First-principles data

formula	space group	measured	method	formation energy per atom [eV/atom]
K3Cu3Sb2	R-3m	-	r²SCAN+rVV10	-0.3
LiTi2MoIn2	P4/mmm, tetragonal	-	r2SCAN	-0.3
Na2O	Fm-3m	formation enthalpy = -414.22 kJ/mol, or -1.431 eV/atom (298.15 K)	r²SCAN+rVV10	-1.4
NaHg2O2Br	P6222	-	r2SCAN	-0.9
Pb3V4O13	P3, trigonal	-	r2SCAN	-2.2
PdTa2Se6	C2/m, monoclinic	-	PBEsol	-0.7
LiAg2CoF6	C2/m, monoclinic	-	r²SCAN+U	-2.0
KHTe	R3m, rhombohedral	-	r²SCAN+rVV10	-0.6
RbScTe2	R-3m	-	r2SCAN	-1.5
LaCuGa3	I4mm	-	r2SCAN	-0.6
Ca3GeBr2	Immm, orthorhombic	-	r²SCAN+rVV10	-1.5
Rh2CdIn	P4/mmm, tetragonal	-	r2SCAN	-0.4